{"formula": "Hf2CSe MAX phase", "xc": "r2SCAN meta-GGA", "atomic volume [A^3/atom]": 15.9}